First-principles data

Compound & Symmetry & Case & Functional & Remark & Result \\
\hline
HfO$_{2}$ & Pca2$_{1}$ & V$_{O}$-Al$_{Hf}$ associate, most favourable atomic arrangement for each defect charge & r2SCAN & not checked against measurements & min eig(P$_{ij}$), elastic dipole tensor, q = -1, E$_{F}$ − E$_{VBM}$ = 0 (positive for expansion) -14.5 eV; P$_{2}$ (principal elastic dipole components ordered P$_{1}$ ≤ P$_{2}$ ≤ P$_{3}$, positive = expansive), q = -1, E$_{F}$ = E$_{VBM}$ -10.8 eV; largest principal elastic dipole component, q = -1, Fermi level referenced to and set at the VBM (positive sign for lattice dilation) 0.3 eV \\
hexagonal GaN & - & B$_{Ga}$, most favourable atomic arrangement for each defect charge & r2SCAN & not checked against measurements & min eig(P$_{ij}$), elastic dipole tensor, q = +1, E$_{F}$ − E$_{VBM}$ = 0 (positive for expansion) -10.6 eV; P$_{2}$ (principal elastic dipole components ordered P$_{1}$ ≤ P$_{2}$ ≤ P$_{3}$, positive = expansive), q = +1, E$_{F}$ = E$_{VBM}$ -10.6 eV; largest principal elastic dipole component, q = +1, Fermi level referenced to and set at the VBM (positive sign for lattice dilation) -2.6 eV \\
monoclinic ZrO$_{2}$ & P2$_{1}$/c & V$_{O}$-N$_{O}$ associate, in the lowest-energy configuration along its migration path & HSE06 & a rival form or path lies close; not checked against measurements & min eig(P$_{ij}$), elastic dipole tensor, q = +1, E$_{F}$ − E$_{VBM}$ = 0 (positive for expansion) -3.3 eV; P$_{2}$ (principal elastic dipole components ordered P$_{1}$ ≤ P$_{2}$ ≤ P$_{3}$, positive = expansive), q = +1, E$_{F}$ = E$_{VBM}$ 2.3 eV; largest principal elastic dipole component, q = +1, Fermi level referenced to and set at the VBM (positive sign for lattice dilation) 3.1 eV \\
tetragonal GeO$_{2}$ & - & Ti$_{Ge}$, most favourable atomic arrangement for each defect charge & HSE06 & the supercell may bias an open shell's anisotropy; not checked against measurements & min eig(P$_{ij}$), elastic dipole tensor, q = -1, E$_{F}$ − E$_{VBM}$ = 0 (positive for expansion) 4.5 eV; P$_{2}$ (principal elastic dipole components ordered P$_{1}$ ≤ P$_{2}$ ≤ P$_{3}$, positive = expansive), q = -1, E$_{F}$ = E$_{VBM}$ 12.1 eV; largest principal elastic dipole component, q = -1, Fermi level referenced to and set at the VBM (positive sign for lattice dilation) 14.5 eV \\